{"formula": "YRh2Sb", "sg": "P21/m", "xc": "r2SCAN meta-GGA", "interband ε2 (0.5 eV)": 50, "interband ε2 (0.75 eV)": 21, "interband ε2 (1 eV)": 19, "interband ε2 (1.25 eV)": 21, "interband ε2 (1.5 eV)": 18, "interband ε2 (2 eV)": 15}
{"formula": "CoRh3", "sg": "P63/mmc, no. 194", "xc": "r2SCAN meta-GGA", "magnetisation [T]": 0.85, "spin polarisation at Fermi level [%]": -14}
{"formula": "YCu6O8Br", "sg": "Fm-3m, no. 225", "xc": "r2SCAN meta-GGA", "mean Bader charge (Y) [e]": 2.27, "mean Bader charge (Cu) [e]": 1.20, "mean Bader charge (Br) [e]": -0.70, "mean Bader charge (O) [e]": -1.10}
{"formula": "Sc2Pd3Zn", "sg": "P-3m1, no. 164", "xc": "r2SCAN meta-GGA", "volume [Å³ per atom]": 16.5}
{"formula": "Y4Fe4In", "sg": "C2/m", "xc": "r2SCAN meta-GGA", "states at the Fermi level [per eV per atom]": 0.75}
{"formula": "NaTl2Cr3F12", "sg": "C2/m, no. 12", "xc": "r2SCAN+U", "sizes of spin moments (with spin-orbit coupling, Cr) [μB]": 2.37}
{"formula": "NbIrZn", "sg": "Cmcm, no. 63", "xc": "r2SCAN meta-GGA", "nearest neighbours (Zn–Zn) [Å]": 2.56, "nearest neighbours (Nb–Ir) [Å]": 2.63}
{"formula": "Ca7Ag3N2", "sg": "Cmmm", "xc": "r2SCAN meta-GGA", "elastic constant (C44) [GPa]": 13.1, "elastic constant (C55) [GPa]": 20.8, "elastic constant (C66) [GPa]": 25.2}
{"formula": "Y3RhIr2InSn2", "sg": "Amm2, no. 38", "xc": "r2SCAN meta-GGA", "states at Fermi level with spin-orbit coupling [per eV per atom]": 0.76}
{"formula": "Y4RuAu", "sg": "C2/c, no. 15", "xc": "r2SCAN meta-GGA", "elastic constant (C11) [GPa]": 90.8, "elastic constant (C12) [GPa]": 52.2, "elastic constant (C13) [GPa]": 39.9, "elastic constant (C22) [GPa]": 97.1, "elastic constant (C23) [GPa]": 35.5, "elastic constant (C33) [GPa]": 97.9}
{"formula": "BiGaHfO5", "sg": "C2/c, no. 15", "xc": "r2SCAN meta-GGA", "electrons per atom (filled shells, Bi 6s)": 1.8, "band centre from the valence band top (filled shells, Bi 6s) [eV]": -8.39, "electrons per atom (filled shells, Bi 6p)": 1.2, "band centre from the valence band top (filled shells, Bi 6p) [eV]": -3.60, "electrons per atom (filled shells, Ga 4s)": 0.5, "band centre from the valence band top (filled shells, Ga 4s) [eV]": -5.61}
{"formula": "Be3WN4", "sg": "Pmn21, no. 31", "xc": "r2SCAN meta-GGA", "electrons per atom (filled shells, W 5d)": 3.4, "band centre from the valence band top (filled shells, W 5d) [eV]": -3.56, "electrons per atom (filled shells, N 2p)": 4.1, "band centre from the valence band top (filled shells, N 2p) [eV]": -2.35}
{"formula": "K4Ru2OCl10", "sg": "I4/mmm, no. 139", "xc": "r2SCAN+rVV10", "mean Bader charge (K) [e]": 0.87, "mean Bader charge (Ru) [e]": 1.48, "mean Bader charge (O) [e]": -0.75, "mean Bader charge (Cl) [e]": -0.57}
{"formula": "Bi2O2S", "sg": "C2/c, no. 15", "xc": "r2SCAN meta-GGA", "electrons per atom (filled shells, S 3p)": 4.8, "band centre from the valence band top (filled shells, S 3p) [eV]": -1.65}
{"formula": "KUSiO5(OH)", "sg": "P21", "xc": "r2SCAN meta-GGA", "mean Bader charge (K) [e]": 0.90, "mean Bader charge (U) [e]": 3.09, "mean Bader charge (H) [e]": 0.63, "mean Bader charge (Si) [e]": 3.31, "mean Bader charge (O) [e]": -1.32}
{"formula": "BaLaInO4", "sg": "P21/c, no. 14", "xc": "r2SCAN meta-GGA", "field gradient Vzz (Ba) [×10²¹ V/m²]": 9.36, "field gradient's asymmetry (Ba)": 0.73, "quadrupole coupling size (Ba) [MHz]": 53.4, "highest NQR line (Ba) [MHz]": 29.0, "field gradient Vzz (La) [×10²¹ V/m²]": 11.5, "field gradient's asymmetry (La)": 0.86}
{"formula": "ScMgRhIn3", "sg": "Pmma, no. 51", "xc": "r2SCAN meta-GGA", "plasma frequency [eV]": 3.35, "rms Fermi velocity [×10⁵ m/s]": 5.69, "resistivity times mean free path [×10⁻¹⁶ Ω m²]": 26.0, "lowest plasma frequency [eV]": 2.87, "highest plasma frequency [eV]": 4.03, "resistivity times mean free path along best axis [×10⁻¹⁶ Ω m²]": 18.3}
{"formula": "ZrTi2Al4", "sg": "I4/mmm, no. 139", "xc": "r2SCAN meta-GGA", "interband ε2 (0.5 eV)": 46, "interband ε2 (0.75 eV)": 31, "interband ε2 (1 eV)": 32, "interband ε2 (1.25 eV)": 24, "interband ε2 (1.5 eV)": 24, "interband ε2 (2 eV)": 20}
{"formula": "BiGaTe3", "sg": "P21/m, no. 11", "xc": "r2SCAN+rVV10", "electrons per atom (filled shells, Bi 6s)": 2.0, "band centre from the valence band top (filled shells, Bi 6s) [eV]": -10.93, "electrons per atom (filled shells, Bi 6p)": 2.6, "electrons per atom (filled shells, Ga 4s)": 1.2, "band centre from the valence band top (filled shells, Ga 4s) [eV]": -7.21, "electrons per atom (filled shells, Ga 4p)": 1.9}
{"formula": "NiVF6", "sg": "P-1, no. 2", "xc": "r2SCAN+U", "distance to the next valence band of its spin [eV]": 1.33}
{"formula": "CeCuSb2", "sg": "P4/nmm, no. 129", "xc": "r2SCAN meta-GGA", "largest spin moment within a sphere [μB]": 0.95}
{"formula": "Tl2US2F2", "sg": "C2/m", "xc": "r2SCAN+rVV10 shifted to the HSE06 gap", "refractive index at 589 nm (at 21° from a)": 2.41, "refractive index at 589 nm (at 18° from c)": 2.91, "refractive index at 589 nm (along b)": 3.08}
{"formula": "TiGeSi", "sg": "Fdd2, no. 43", "xc": "r2SCAN meta-GGA", "unscreened plasma energy of free electrons [eV]": 5.17, "least unscreened plasma energy over polarisations [eV]": 4.97, "lowest plasmon [eV]": 18.88, "sunlight absorbed by an opaque piece [%]": 45, "daylight through a 10 nm film [%]": 22, "width of hyperbolic range [eV]": 0.00}
{"formula": "Rb2NpBr6", "sg": "P4/mnc, no. 128", "xc": "r2SCAN+U", "energy of formation [eV per atom]": -1.87}